Calculated properties

orthorhombic Si₂CN₄ (Aea2, no. 41), biaxial ε∥ = -1.2%, (001) plane by PW91 => energy relative to the unstrained structure 3.126 meV/atom, avg. in-plane stress (+ = tension) -2.912 GPa
tetragonal Cd₂SSe (P4/mmm, no. 123), ε = +1.6% along [001], all other strain components zero by PBEsol+D3 => energy relative to the unstrained structure 2.761 meV/atom, σ_uniaxial (tensile > 0) 2.435 GPa
orthorhombic SnSi₄C₅ (Imm2, no. 44), biaxial ε∥ = +1%, (001) plane by GFN1-xTB (tight binding) => energy relative to the unstrained structure 2.360 meV/atom, avg. in-plane stress (+ = tension) 3.225 GPa
β-BiPd, biaxial ε∥ = -0.8%, (100) plane by SevenNet-l3i5 (machine-learned potential) => energy relative to the unstrained structure 0.455 meV/atom, avg. in-plane stress (+ = tension) -0.406 GPa
orthorhombic perovskite sodium magnesium fluoride, biaxial ε∥ = +0.75%, (001) plane by PBEsol => energy relative to the unstrained structure 0.565 meV/atom, avg. in-plane stress (+ = tension) 1.055 GPa
orthorhombic PdPtSn₈ (C222, no. 21), ε = +3% along [100], all other strain components zero by LAK => energy relative to the unstrained structure 6.810 meV/atom, σ_uniaxial (tensile > 0) 2.686 GPa
monoclinic SiSn (C2/c, no. 15), biaxial ε∥ = +0.5%, (001) plane by GFN1-xTB (tight binding) => energy relative to the unstrained structure 0.338 meV/atom, avg. in-plane stress (+ = tension) 0.422 GPa
TiMo7 (C2/m), -3% uniaxial strain along [001], other dimensions held by r²SCAN (remark: doubtful) => energy relative to the unstrained structure 18.20 meV/atom
TaNbMo2Co12 (P-6m2), -0.5% biaxial strain in the (0001) plane by PET-OMat-S (machine-learned potential) => energy relative to the unstrained structure 0.916 meV/atom, avg. in-plane stress (+ = tension) -2.520 GPa
h-boron nitride, uniaxially strained by +1.2% along [112̄0] by GFN1-xTB (tight binding) => energy relative to the unstrained structure 3.127 meV/atom, σ_uniaxial (tensile > 0) 9.046 GPa
monoclinic GeO₂ (germanium dioxide) (C2/c, no. 15), biaxial ε∥ = +0.8%, (001) plane by PBE => energy relative to the unstrained structure 0.187 meV/atom, avg. in-plane stress (+ = tension) 0.542 GPa
hexagonal TiCoSi (P6̄2m, no. 189), ε = +2% along [11̄00], all other strain components zero by PET-OMat-S (machine-learned potential) => energy relative to the unstrained structure 4.423 meV/atom, σ_uniaxial (tensile > 0) 5.377 GPa
Ba2YNbO6 (Fm-3m), +1% biaxial strain in the (111) plane by LAK => energy relative to the unstrained structure 2.365 meV/atom, avg. in-plane stress (+ = tension) 2.539 GPa
tetragonal Ba₂ZrTiO₆ (P4/mmm, no. 123), ε = +2.4% along [001], all other strain components zero by rigid-ion Morse (force field) => energy relative to the unstrained structure 6.965 meV/atom, σ_uniaxial (tensile > 0) 6.415 GPa
orthorhombic In₃Na₅O₄ (Pmm2, no. 25), ε = +1% along [010], all other strain components zero by PBE => energy relative to the unstrained structure 0.183 meV/atom, σ_uniaxial (tensile > 0) 0.510 GPa
B3 aluminum phosphide, biaxial ε∥ = -0.8%, (110) plane by MACE-MPA-0 (machine-learned potential) => energy relative to the unstrained structure 1.519 meV/atom, avg. in-plane stress (+ = tension) -1.478 GPa
orthorhombic Fe₂SeTe (Pmmn, no. 59), uniaxially strained by -1.6% along [001] by SevenNet-0 (machine-learned potential) (remark: doubtful: it relaxed to a cell whose proportions differ from the given one's by over 8%) => energy relative to the unstrained structure 0.461 meV/atom, σ_uniaxial (tensile > 0) -0.553 GPa
rhombohedral LiAc₄HgGe₂ (R3̄m, no. 166), uniaxially strained by +1% along [0001] by PET-MAD-S 1.6 (machine-learned potential) => energy relative to the unstrained structure 0.566 meV/atom, σ_uniaxial (tensile > 0) 0.456 GPa
3R-indium monoselenide, ε = +2% along [112̄0], all other strain components zero by PBE+D3 => energy relative to the unstrained structure 2.294 meV/atom, σ_uniaxial (tensile > 0) 1.195 GPa
ZnSe (zinc selenide), biaxial ε∥ = -2.25%, (110) plane by PET-OMAD-S (machine-learned potential) => energy relative to the unstrained structure 8.382 meV/atom, avg. in-plane stress (+ = tension) -2.687 GPa
cubic LiPb₂O₆I (Fm3̄m, no. 225), biaxial ε∥ = -1.5%, (111) plane by PBE => energy relative to the unstrained structure 3.684 meV/atom, avg. in-plane stress (+ = tension) -2.835 GPa
cesium-I, uniaxially strained by -0.8% along [001] by PET-OMAD-S (machine-learned potential) => energy relative to the unstrained structure 0.901 meV/atom, σ_uniaxial (tensile > 0) 0.229 GPa
Ta2NbW2C5 (C2/m), +1.5% uniaxial strain along [001] by PET-OMAD-S (machine-learned potential) => energy relative to the unstrained structure 1.743 meV/atom, σ_uniaxial (tensile > 0) 3.609 GPa
Al₂SeS, freestanding sheet, biaxial in-plane strain ε = +1.5% by PBEsol => energy relative to the unstrained structure 3.484 meV/atom, average in-plane stress (tensile positive) 1.431 N/m